| Compound | Symmetry | Case | Theory | Remark | Result |
|---|---|---|---|---|---|
| reaction Ru(tmm)(CO)3* → Ru(CH2C(CH)CH2)(CO)3* + H* on Ru(0001) precovered with 3.8 NH per nm² | - | 1.59 nm² cell, tmm: trimethylenemethane | optB88-vdW//rev-vdW-DF2 | the same calculation in rev-vdW-DF2 missed its lab check on clean surfaces' barriers; an adsorbed state may be short-lived | activation barrier from the adsorbed reactant 0.47 eV |
| clean Cu(111) surface | - | reaction HfCl4 → HfCl3* + Cl* at a full inhibitor layer of ethanol (bound by EtOH → C2H5O* + ½ H2; 4.7 per nm²), less one molecule per cell,, 1.48 nm² of surface per supercell | r2SCAN+rVV10 | the inhibitors move aside, over an unknown barrier | Bader charge of the reacting Cu atom at the transition state 0.10 e; Bader charge of the reacting Hf atom at the transition state 2.36 e; Bader charge of the reacting Cl atom at the transition state -0.59 e |
| unsupported (101) nanosheet comprising 8 cationic layers of orthorhombic Pca21-HfO₂ | - | ε_biaxial = -1.5%, bare slab, polar axis ∥ [001], +/− faces defined by as-cut P | r2SCAN on r2SCAN+rVV10 geometries | not checked against measurements | energy of the equally strained crystal that it was cut from relative to the bulk monoclinic (P21/c) phase without strain 88.0 meV per cation |
| reaction of the OH⁻ anion with AlF₂(H₂O)–OAl(OH)₂(H₂O) (model compound for Al₂O₃) that cleaves the Al–O linkage in water | - | reactants plus 3 explicit H2O, etchant conc. 1 M, hydrolysis route | B3LYP-D4/C-PCM | this method missed its lab check; the metal has fewer neighbors than in many solids, so may react far more easily than its film; the metal may hold too few waters; ωB97M-V's barriers on metals are below measured ones; forms with a further bridge, which can be much lower, were left out | Gibbs energy rise at 25 °C (between the two points that set ωB97M-V's barrier) 26.1 kJ/mol |
| amorphous Si₃N₄ with an amorphous Al₂O₃ overlayer | - | O atom (bonded to 4 Al at 1.80 to 1.98 Å; 2.4 Å into the amorphous Al2O3 from the interface) in a stack | hybrid DFT (HSE06) | one small model of the interface | intrinsic-atomic-orbital (IAO) charge of O (ground state) -0.86 e |
| SiO2 | P3121 | α-quartz structure, in tension along [10-10], other stresses relaxed | DFT (r2SCAN) | - | volume change (at 1% tensile strain) 0.7 %; volume change (at 2.5% tensile strain) 1.7 %; volume change (at 5% tensile strain) 3.2 %; volume change (at 7.5% tensile strain) 4.2 %; volume change (at 8.8% tensile strain) 4.4 %; volume change (at 10% tensile strain) 4.4 % |
| wurtzite GaN carrying Mg on the cation sublattice at 4.17% site occupancy and O on the anion sublattice at 4.17% site occupancy | - | relaxed lattice parameters and positions (zero stress), one Ga₄₆Mg₂N₄₆O₂ SQS, no configurational averaging | r2SCAN+rVV10 | - | mean Bader charge of Ga 1.67 e; mean Bader charge of Mg 1.70 e; mean Bader charge of N -1.68 e; mean Bader charge of O -1.42 e |
| gaseous Nb(OMe)2 | - | name: dimethoxoniobium | PBE0-D3(BJ)//ωB97X-D3(BJ) | not checked against measurements | vertical ionization energy 6.82 eV; adiabatic ionization energy 6.76 eV; vertical electron affinity 0.26 eV; adiabatic electron affinity 0.31 eV; anion vertical detachment energy 0.31 eV |
| amorphous GaZnO_x (Ga/Zn = 5/1) | - | Ga atom (neighbours O at 1.83, 1.84 and 1.92 Å; H at 1.55 Å; nearest metal Ga at 3.03 Å; 1.55 Å from the defect) at an O vacancy holding one H (charge 0; as H on metal; the missing O was bonded to 3 Ga; nearest metals Ga at 1.9 Å, Ga at 1.9 Å, Ga at 2.0 Å, Ga at 3.6 Å and Zn at 3.7 Å) | LAK on r2SCAN geometries | not checked against measurements; a learned potential made the glass; the isotropic part lacks core polarization; this form is never the stable one in HSE06 | isotropic ⁶⁹Ga hyperfine coupling 204 MHz; principal ⁶⁹Ga hyperfine value (smallest in size) 191 MHz; principal ⁶⁹Ga hyperfine value (middle in size) 192 MHz; principal ⁶⁹Ga hyperfine value (largest in size) 228 MHz |
| single Al adatom on H-terminated Si(111) (one H per surface Si atom) | - | - | r2SCAN+rVV10 | this method missed its lab check on barriers; the adatom is only metastable, as it can react with the surface; may depend on the cell and k-mesh | hopping diffusion barrier in the easiest direction 0.053 eV |
| the gas-phase dissociative ionization e⁻ + AlH2(OiPr) → AlH2 + OiPr⁺ (rearranged) + 2 e⁻ | - | - | ωB97M-V//ωB97X-D3(BJ) | not checked against measurements | thermochemical threshold energy at 0 K 10.60 eV |
| isolated neutral O–Mn atom pair | - | head-on impact, CM-frame energies, lowest electronic state obtained | scalar-relativistic LDA | not checked against measurements | distance of closest approach (at 1 eV) 1.195 Å; distance of closest approach (at 3 eV) 1.156 Å; distance of closest approach (at 10 eV) 1.058 Å; distance of closest approach (at 30 eV) 0.909 Å; distance of closest approach (at 100 eV) 0.715 Å; distance of closest approach (at 300 eV) 0.548 Å |
| near-interfacial V_O in an amorphous ZrO₂/Al₂O₃ bilayer, both layers amorphous | - | d = 1.7 Å from interface 2 into a-ZrO₂, first shell 1 Al / 2 Zr | TASK | one site in one model; a nearby site is lower; a lower state of another sort isn't counted; includes a wider rearrangement of the stack; the carrier is trapped on other atoms nearby; not converged with the cell's size; a lower structure may be missing; the same calculation in HSE06 missed its lab check | transition level above valence band of amorphous ZrO2 (+2/+1) 3.64 eV |
| cubic In₂O₃ | - | vacancy on the indium sublattice, charge +1, spin 1, on the In site with 6 O at a mean 2.19 Å, about C1 symmetry, nucleus: O with 3 In at 2.07 to 2.13 Å, 2.98 Å from the atom with the most spin | r2SCAN on HSE06 geometries | a lower, rearranged state exists; the state is in doubt | quadrupole coupling eQVzz/h of ¹⁷O 4.41 MHz; net spin on the atom (in its Voronoi cell) 0.091 electrons |
| amorphous In-Ga-Zn oxide (In:Ga:Zn = 1:3:2) | - | In atom (neighbours O at 2.05, 2.07, 2.10, 2.13 and 2.32 Å; nearest metal In at 3.20 Å; 4.96 Å from the defect) at an O vacancy holding one H (charge 0; as H on metal; the missing O was bonded to 2 Ga and 1 Zn; nearest metals Ga at 1.7 Å, Ga at 1.8 Å, Zn at 2.0 Å, Ga at 3.5 Å and Zn at 3.6 Å) | LAK on r2SCAN geometries | not checked against measurements; a learned potential made the glass; the isotropic part lacks core polarization; this form is never the stable one in HSE06 | isotropic ¹¹⁵In hyperfine coupling 68.3 MHz; principal ¹¹⁵In hyperfine value (smallest in size) 64.3 MHz; principal ¹¹⁵In hyperfine value (middle in size) 64.4 MHz; principal ¹¹⁵In hyperfine value (largest in size) 76.1 MHz |
| the asymmetric 48.2° grain boundary (5 -7 1)/(-1 -1 1) (Σ15) in CsCl-type IrAl | - | - | DFT (r2SCAN) | not checked against measurements | grain boundary energy 1.59 J/m² |
| polar orthorhombic (space group No. 29) Hf₀.₅Zr₀.₅O₂ co-substituted with La (3.12% of cation sites) and Al (3.12% of cation sites) plus compensating O-site vacancies (1.56% of O sites) | - | at zero stress, single quasirandom Hf₁₅Zr₁₅LaAlO₆₃ supercell without domain walls, tensor axes: 1 long axis, 3 along P (P = 0 in fluorite) | DFT (r2SCAN) | not checked against measurements | piezoelectric constant e33 -1.45 C/m²; piezoelectric constant e31 -1.60 C/m²; piezoelectric constant e32 -1.70 C/m²; piezoelectric constant e15 -0.24 C/m²; piezoelectric constant e24 0.55 C/m² |
| cleavage of one H atom from adsorbed CH₃NC to form CH₂NC* and H* on the Sc/Si termination of ScSi(010) (axes chosen so that c < a < b) | - | - | rev-vdW-DF2 | not checked against measurements | reaction energy (each species adsorbed separately) 0.35 eV |
| gas-phase dissociative electron attachment e⁻ + YCp2 → YCp⁻ + Cp | - | - | B2GP-PLYP-D3(BJ)//ωB97X-D3(BJ) | not checked against measurements | thermochemical threshold energy at 0 K 3.95 eV |
| Ce-alloyed polar Pca2₁ Hf₀.₅Zr₀.₅O₂ with Ce on 6.25% of cation sites | - | (111)-oriented film at +2% epitaxial strain, biaxial, one Hf₁₅Zr₁₅Ce₂O₆₄ special quasirandom structure, uniform switching in which polar layers become spacers and vice versa | r2SCAN+rVV10 | not checked against measurements; another path to the same state is lower | switching barrier 66.7 meV per formula unit |
| HCOOH on Si₀.₅Ge₀.₅(100)-(2×1):Cl, one Cl on every dimer atom | - | molecular adsorbate, areal density 0.82 nm⁻² | r2SCAN+rVV10 | not checked against measurements; one random arrangement of the alloy | adsorption energy (negative if bound) -0.46 eV |
| amorphous InGaZnO4 (cooled at 270 K/ps) | - | O atom (bonded to 1 In, 2 Ga and 1 Zn; 2.79 Å from the defect) at interstitial H (charge -1; as a hydroxyl; nearest metals Ga at 2.4 Å, In at 2.5 Å, Zn at 2.6 Å, In at 2.7 Å and Zn at 2.7 Å) | LAK on r2SCAN geometries | such values missed their lab check; a learned potential made the glass; it may ionize in a larger cell; metals trap two of the electrons, and in HSE06 such forms are almost never as stable as charge +1; includes a lasting rearrangement of the glass | quadrupole coupling C_Q of ¹⁷O 2.32 MHz |
| NH₃⁺ + Fe(CO)₄ + 2e⁻ fragmentation channel of gas-phase Fe(CO)₄(NH₃) under electron impact | - | - | ωB97M-V//ωB97X-D3(BJ) | not checked against measurements; the double hybrid and the other functionals disagree; a ground state's spin is unsure | thermochemical threshold energy at 0 K 10.99 eV |
| P in place of one Ti atom 4.2 Å below the Si-terminated C49-TiSi2(021) surface | - | axes a < c < b, P relaxes off the site | rev-vdW-DF2 | this method missed its lab check on pure metals; the real surface would probably be partly covered by its own adatoms | substitution energy (P taken from gaseous PH3 minus 3/2 H2, Ti returned to solid Ti) 3.76 eV |
| the gas-phase reaction Mo(OEt)5 → Mo(OH)(OEt)4 + C2H4 | - | - | ωB97M-V//PBE0-D3(BJ) | not checked against measurements | activation enthalpy at 298 K (one step) 230.1 kJ/mol; Gibbs energy of activation at 298 K and 1 bar (one step) 232 kJ/mol; Gibbs energy of activation at 500 K and 1 bar (one step) 232 kJ/mol; Gibbs energy of activation at 700 K and 1 bar (one step) 232 kJ/mol |
| beta-Ga2O3 | C2/m | C on O's site, on the O site with 3 Ga neighbours at a mean 1.87 Å, net spin 0 μB at charge 0 and 1 μB at charge -1 | DD-r2SCAN | one vibration describes it poorly; such values missed their lab check | Huang Rhys factor (charge 0, from the geometry of charge -1) 23; effective phonon energy (charge 0, along the 0/-1 configuration coordinate) 68 meV; effective phonon energy (charge -1, along the 0/-1 configuration coordinate) 37 meV |
| amorphous GaZnO_x (Ga/Zn = 1/1) | - | O atom (bonded to 2 Ga and 2 Zn; 2.92 Å from the defect) at an O vacancy holding one H (charge +1; as H on metal; the missing O was bonded to 1 Ga and 3 Zn; nearest metals Zn at 1.7 Å, Zn at 1.8 Å, Zn at 2.6 Å, Ga at 3.2 Å and Ga at 3.2 Å) | LAK on r2SCAN geometries | such values missed their lab check; a learned potential made the glass; includes a lasting rearrangement of the glass | quadrupole coupling C_Q of ¹⁷O 2.25 MHz |
| bare (100) surface of TiN | - | ordered monolayer of the alkyne C6H10 (R-C≡CH → RCC* + ½ H2, R = butyl), grafting density 3.74 molecules/nm², 1 per simulation cell | BEEF-vdW on rev-vdW-DF2 geometries | not checked against measurements | reaction energy per molecule (from the uncoated surface and the gas, negative if favourable) -0.30 eV; work function of the uncoated surface 3.15 eV |
| a-InGaZnO (In:Ga:Zn = 2:3:1) with one O atom replaced by N | - | E_F at the CBM, chemical potentials referenced to ½N₂ and ½O₂ | hybrid DFT (HSE06) | a learned potential made the glass; not checked against measurements, and a related check on crystals missed | standard deviation over sites of the formation energy (charge +1) 0.46 eV; standard deviation over sites of the formation energy (charge -1) 0.16 eV |
| amorphous In-Ga-Zn oxide (In:Ga:Zn = 1:3:6) | - | nearest metal to an H on metal at an O vacancy holding one H (charge -1; with two electrons trapped on metals) | r2SCAN ΔSCF | not checked against measurements; a learned potential made the glass; some sites may ionize in a larger cell; some sites include a lasting rearrangement of the glass; most sites are probably less stable than at charge +1 | scatter (1σ) of the core-level Zn 2p binding-energy shift (over 4 sites where that is Zn) 0.14 eV |
| oxygen vacancy in amorphous gallium–zinc oxide (Ga:Zn atomic ratio 2:1) | - | averaged over sites | HISS | a learned potential made the glass; not checked against measurements; in r2SCAN it would probably ionise first at most sites; a larger cell would probably lower r2SCAN's barrier at some sites | lowest single-hop barrier (charge 0, the vacancy moves) 2.19 eV |
| gaseous Mo(OAc)3 | - | name: tris(acetato)molybdenum | ωB97X-D3(BJ) | - | Hirshfeld charge on the Mo atom 0.68 e; Hirshfeld charge on each acetato ligand -0.23 e; Hirshfeld spin population on the Mo atom 2.61; Hirshfeld spin population on each acetato ligand 0.13 |